Computed values

cubic H4NBr (P-43m, cubic), (110) facet, 14.0 Å film by TPSS → ionization potential (IP) 5.60 eV